Calculated properties

With harmonic transition-state theory on rev-vdW-DF2, we obtain for the reaction Mo(PhEt)2* → Mo(cyclo[C(CHCH3)CHCHCHCHCH])(PhEt)* + H* on Mo(110) precovered with 4.6 H per nm² (1.75 nm² cell, PhEt: ethylbenzene) (remark: this method missed its lab check on clean surfaces' barriers; may be too fast, as any rise to the separated fragments isn't counted) a decadic logarithm of the forward rate coefficient in s⁻¹ at 200 °C of 12.0, a decadic logarithm of the forward rate coefficient in s⁻¹ at 300 °C of 12.2 and a decadic logarithm of the forward rate coefficient in s⁻¹ at 400 °C of 12.4.
Calculations on a Si-for-O substitution in t-hafnium oxide with DD-RSH-CAM (remark: this charge state isn't settled) yield a nearest-neighbour Si–O distance, charge state +6 of 1.70 Å, a displacement of Si from the lattice site in charge state +6 of 2.51 Å, a nearest-neighbour Si–Hf distance, charge state -2 of 2.44 Å and a displacement of Si from the lattice site in charge state -2 of 0.61 Å.
Calculations on the gas-phase reaction SiCl3(CH2CH2CH3) + Si(NH2)(OSiH3)3 → Si(OSiH3)3(NHSiCl2(CH2CH2CH3)) + HCl (second reactant: a molecular model of an amino group on oxide; surface modeled: silicon oxynitride) with PW6B95-D3(BJ)//ωB97X-D3(BJ) (remark: not checked against measurements) yield an enthalpy of activation at 298 K (singlet pathway, from separated reactants) of 35.6 kJ/mol.
With binary-encounter-Bethe (BEB) theory on Hartree-Fock orbitals with an ωB97M-V threshold, we obtain for gaseous ZnH(OiPr) (name: hydrido(isopropoxo)zinc) (remark: not checked against measurements) an electron-impact total ionization cross section (TICS) at 10 eV of 0.121 Å², an electron-impact total ionization cross section (TICS) at 12 eV of 0.574 Å², an electron-impact total ionization cross section (TICS) at 15 eV of 1.66 Å², an electron-impact total ionization cross section (TICS) at 20 eV of 4.29 Å², an electron-impact total ionization cross section (TICS) at 30 eV of 8.27 Å² and an electron-impact total ionization cross section (TICS) at 50 eV of 11.8 Å².
Calculations on gaseous InF3(NCMe) (name: (acetonitrile)trifluoroindium) with binary-encounter-Bethe (BEB) theory on Hartree-Fock orbitals with an ωB97M-V threshold (remark: not checked against measurements; its ionization threshold is unsure) yield a Maxwell-averaged electron ionisation rate coefficient ⟨σv⟩ at T_e = 2 eV of 4.6e-17 m³/s, a Maxwell-averaged electron ionisation rate coefficient ⟨σv⟩ at T_e = 3 eV of 6.6e-16 m³/s, a Maxwell-averaged electron ionisation rate coefficient ⟨σv⟩ at T_e = 5 eV of 6.9e-15 m³/s and a Maxwell-averaged electron ionisation rate coefficient ⟨σv⟩ at T_e = 10 eV of 5.2e-14 m³/s.
With HSE06, we obtain for a defect pair of Sn at a substitutional site and C at an interstitial site in silicon-I (charge -1, spin 1/2, about Cs symmetry, nucleus: Si with 1 C at 1.79 Å and 3 Si at 2.32 to 2.41 Å, 3.1 Å from the atom with the most spin) (remark: probably depends on the cell's size; the isotropic part lacks core polarization) a smallest-magnitude principal value of the ²⁹Si hyperfine tensor of -52.8 MHz, a ²⁹Si principal hyperfine coupling constant (intermediate in magnitude) of -53.4 MHz and a largest-magnitude principal value of the ²⁹Si hyperfine tensor of -55.2 MHz.
With scalar-relativistic Hartree-Fock, we obtain for a neutral Co atom interacting with a neutral Hf atom in vacuum (lowest electronic state found, relative to the separate atoms) (remark: not checked against measurements) an interaction energy at a separation of 0.3 Å of 10605.7 eV, an interaction energy at a separation of 0.35 Å of 7015.2 eV, an interaction energy at a separation of 0.4 Å of 4724.9 eV, an interaction energy at a separation of 0.45 Å of 3275.2 eV, an interaction energy at a separation of 0.5 Å of 2336.3 eV and an interaction energy at a separation of 0.6 Å of 1253.1 eV.
With CCSD(T)//PBE0-D3(BJ), we obtain for the gas-phase reaction Ti(hmds)(OMe)3 → Ti(OMe)3 + hmds (hmds: bis(trimethylsilyl)amido) (remark: not checked against measurements) a bond dissociation enthalpy (BDE) at 298 K of 392.1 kJ/mol.
Calculations on the gas-phase dissociation tBuCOOH → (CH3)3CCO + OH (parent molecule: pivalic acid) with CCSD(T)//ωB97X-D3(BJ) (remark: not checked against measurements) yield a dissociation energy at 0 K of 4.59 eV.
Calculations on the Si_Mo substitutional defect at the (103) symmetric [010]-tilt grain boundary in C11b MoSi2 (most stable site, one antisite atom per 0.99 nm²) with r2SCAN yield a shortest Si-Si bond length at the antisite atom of 2.50 Å, a shortest Si-Mo bond length at the antisite atom of 2.84 Å, a Si antisite Bader charge of -0.10 e and a Voronoi polyhedron volume, Si antisite of 14.2 Å^3.
Calculations on a Zn atom (bonded to 4 O at 1.90 to 2.17 Å) in low-density amorphous InGaZnO4 (4.75 g/cm³) (defect-free, quenched sample 2) with r2SCAN (remark: such values missed their lab check; a learned potential made the glass) yield a zinc-67 quadrupolar coupling C_Q of 24.0 MHz and a quadrupolar asymmetry of 0.51.
Calculations on the Br-loss channel forming TiCl3⁻ in DEA to gaseous TiCl3Br with ωB97M-V//ωB97X-D3(BJ) (remark: not checked against measurements; unsure, as CCSD(T) disagrees) yield a 0 K thermochemical threshold energy of 0.67 eV.
Calculations on the gas-phase dissociation TiCl4(NMe3) → TiCl3(NMe3) + Cl with PBE0-D3(BJ)//ωB97X-D3(BJ) (remark: not checked against measurements) yield a dissociation energy at 0 K of 2.97 eV.
With transition-state theory on r²SCAN+rVV10, we obtain for the reaction C11H19O2* + H2O → Hthd + OH* at a full inhibitor layer of 2,2,6,6-tetramethyl-3,5-heptanedione (enol) (bound by Hthd → C11H19O2* + ½ H2; 1.3 per nm²) on bare Cu(111) (1.48 nm² cell, gas at 10 Pa) (remark: this method missed its lab check on layers' densities and losses; includes a rearrangement of the surface) a log₁₀ of the net reaction rate per surface site (s⁻¹) at 150 °C, side reactions ignored of -2.3, a log₁₀ of the net reaction rate per surface site (s⁻¹) at 250 °C, side reactions ignored of -0.8, a log₁₀ of the net reaction rate per surface site (s⁻¹) at 350 °C, side reactions ignored of 0.2 and a log₁₀ of the net reaction rate per surface site (s⁻¹) at 450 °C, side reactions ignored of 1.0.
Calculations on EtI adsorbed on bare monoclinic WO3(001) (coverage 0.92 per nm², intact) with RPBE-D3//r²SCAN+rVV10 (remark: not checked against measurements) yield an E_ads (negative for stable adsorption) of -0.69 eV.
Calculations on the H-loss channel forming IrF3⁻ in DEA to gaseous IrHF3 with CCSD(T)//ωB97X-D3(BJ) (remark: not checked against measurements; a ground state's spin is unsure) yield a 0 K thermochemical threshold energy of -0.52 eV.
With r²SCAN+rVV10, we obtain for polar orthorhombic (Pca21) ZrO2 with Sr on 3.12% of the cation sites and compensating vacancies on 1.56% of the O sites ((111) film at +1% biaxial strain, one quasi-random Zr31SrO63 cell, uniform polarization reversal with oxygen crossing the cation planes, through Pbcm) (remark: this method missed its lab check; real films switch at far lower fields) an intrinsic E_c from the steepest slope of the path (forward) of 15.9 MV/cm and an ideal coercive field from the steepest point of the switching energy profile, backward of 14.3 MV/cm.
Calculations on S at an interstitial site in TiSi2 (titanium disilicide) (Fddd) (most stable site, S takes a site of Si and pushes that atom out, S next to 5 Ti and 4 Si, host Si displaced off the lattice sites, S taken from H2S with release of H2) with PBEsol on rescaled r²SCAN geometries (remark: not checked against measurements) yield a solution energy without ZPE correction of 2.46 eV and an impurity solution energy after r2SCAN zero-point correction of 2.37 eV.
Calculations on C trapped at a vacancy of Al in Al3Sc (scandium trialuminide) (Pm-3m) with RPBE on rescaled r²SCAN geometries (remark: not checked against measurements) yield a base-10 logarithm of the number of vacancies per host atom needed to bind half of the carbon atoms at 100 °C of -2.2, a base-10 logarithm of the number of vacancies per host atom needed to bind half of the carbon atoms at 400 °C of -1.6 and a base-10 logarithm of the number of vacancies per host atom needed to bind half of the carbon atoms at 800 °C of -1.3.
With r²SCAN+rVV10, we obtain for wurtzite GaN containing 8.33 at.% neodymium relative to total cations (stress-free, one quasi-random Ga44Nd4N48 cell) (remark: not checked against measurements) a lattice constant a of 3.242 Å and a c-axis lattice parameter of 5.236 Å.
Calculations on gaseous IrCl (name: iridium monochloride) with binary-encounter-Bethe (BEB) theory on Hartree-Fock orbitals with an ωB97M-V threshold (remark: not checked against measurements; its ionization threshold is unsure; Hartree-Fock's electronic state may differ from DFT's) yield a Maxwell-averaged electron ionisation rate coefficient ⟨σv⟩ at T_e = 2 eV of 3.3e-16 m³/s, a Maxwell-averaged electron ionisation rate coefficient ⟨σv⟩ at T_e = 3 eV of 2.6e-15 m³/s, a Maxwell-averaged electron ionisation rate coefficient ⟨σv⟩ at T_e = 5 eV of 1.6e-14 m³/s and a Maxwell-averaged electron ionisation rate coefficient ⟨σv⟩ at T_e = 10 eV of 7.3e-14 m³/s.
Calculations on the gas-phase dissociative electron attachment e⁻ + CuCp(PH3) → CuCp⁻ + PH3 with ωB97M-V//ωB97X-D3(BJ) (remark: not checked against measurements; a structure keeps a stray imaginary mode) yield a 0 K thermochemical threshold energy of 0.93 eV.
Calculations on Al(CH3)ClF(a) → Al(CH3)Cl(a) + F(a) on the Al-terminated (110) face of Al3Ti with rev-vdW-DF2 yield an Al-F bond length in the transition state (breaking bond) of 2.75 Å, a ν_imag of the transition state (magnitude, slab frozen) of 96 cm-1, a net Bader charge of the adsorbate at the transition state of -1.45 e and a zero-point vibrational energy correction to the forward reaction barrier of -0.02 eV.
With ωB97M-V/C-PCM//B3LYP-D4, we obtain for the aqueous cleavage of the Si-C bond of Si(CH3)3-CH3 (a cluster model of a low-k organosilicate) by OH⁻ (3 further explicit waters, etchant at 1 mol/L, direct path with no adduct) (remark: this method missed its lab check; the change with temperature is unreliable; B3LYP-D4 and ωB97M-V disagree, so the saddle may be misplaced) a log10 k (Eyring, per bond, k in s⁻¹, 80 °C, 1 M etchant) of -14.3.
With PBE0-D3(BJ)/SMD//B3LYP-D4 with 12 explicit outer waters, we obtain for the aqueous equilibrium [Sn(OH)4(H2O)2] + C5H8O2 ⇌ [Sn(C5H7O2)(OH)3(H2O)] + 2 H2O (ligand, in any protonation state: acetylacetonate) (remark: not checked against measurements, and ωB97M-V/SMD's mean absolute error on binding constants is 1.8 log units) a common logarithm of the reaction equilibrium constant at 25 °C of 6.0.
Calculations on T2-V5SiB2 with r2SCAN yield an a of 5.753 Å and a c-axis lattice parameter of 10.696 Å. Measurements on V5SiB2 (I4/mcm) find a = 5.81, c = 10.79 Å (T2, X-ray powder diffraction).
Calculations on the reaction Mo(CO)6 → Mo(CO)5* + CO* at a full inhibitor layer of butylphosphonic acid (bound by BuPO3H2 → PC4H10O3* + ½ H2; 5.4 per nm²), less one molecule per cell, on pristine W(110) (1.48 nm² cell, gas at 10 Pa) with transition-state theory on optB88-vdW//r²SCAN+rVV10 (remark: not checked against measurements; a higher saddle may lie on the way; from a constrained structure, not a true saddle; other bonds change too; the inhibitors move aside, over an unknown barrier; the reference layer relaxed to a lower form; with estimated vibrations) yield a log₁₀ of the net reaction rate per surface site (s⁻¹) at 150 °C, side reactions ignored of -29.8, a log₁₀ of the net reaction rate per surface site (s⁻¹) at 250 °C, side reactions ignored of -24.6 and a log₁₀ of the net reaction rate per surface site (s⁻¹) at 350 °C, side reactions ignored of -21.0.
Calculations on a C atom (in a molecule with no bond to the surface; bonded to H and 2 C; one of 5 alike) of intact adsorbed aniline on a-SiO2 with OH coverage of 4.1 nm⁻² (coverage 0.69 per nm²) with HSE06 ΔSCF on r²SCAN+rVV10 geometries (remark: its lab check passed, but had no case like this; one small patch, and a learned potential made the glass; the surface is metastable, as it has a lower form) yield a C 1s core ionization energy (relative to the vacuum level of the surface with no adsorbate, calibrated using one experimental peak) of 290.04 eV.
Calculations on CH3OH* → CH3O* + H* on Ir(211) with r²SCAN+rVV10//rev-vdW-DF2 (remark: the same calculation in rev-vdW-DF2 missed its lab check) yield an intrinsic activation energy of the surface step, from the adsorbed reactant of 0.63 eV and an E_a,app (from the gas-phase reactant) of -0.48 eV.
With optB88-vdW//r²SCAN+rVV10, we obtain for the reaction MoO2Cl* + H2 → MoHOCl(OH)* on hydroxylated monoclinic ZrO2(-111), with 4.5 bridging OH per nm², carrying the product of O-H* + MoO2Cl2 → O-MoO2Cl* + HCl (1.33 nm² cell) (remark: not checked against measurements; the precursor's own reaction is doubtful) an activation energy E_a referenced to the adsorbed state of 1.78 eV, a transition-state energy relative to the separated reactants of 1.60 eV and a ΔE, separated reactants → adsorbed products of 0.53 eV.
With r²SCAN+rVV10 with HSE06 band edges, we obtain for a C-for-Ge substitution in cristobalite-like germanium diselenide (I-42d) (in the growth that favours it most, with chemical potentials relative to the elements of 0 eV for C and -0.9 eV for Ge) (remark: not checked against measurements) a formation energy in the +2 charge state with the Fermi level at the valence band maximum of 3.16 eV, a formation energy in the 0 charge state with the Fermi level at the valence band maximum of 2.47 eV, a formation energy in the -1 charge state with the Fermi level at the valence band maximum of 4.75 eV, a formation energy in the -2 charge state with the Fermi level at the valence band maximum of 6.52 eV and a defect formation energy E^f for a mid-gap Fermi level of 2.47 eV.
With LDA on r²SCAN+rVV10 geometries, we obtain for an unsupported MgO(100) film (NaCl structure, Fm-3m, 6 cation layers) (bare) (remark: not checked against measurements) a surface formation energy (mean of both faces) of 1.2 J/m², an energy relative to the bulk rock salt (Fm-3m) phase of 218.0 meV per cation and a magnitude of the vacuum-level step across the film of 0.01 eV.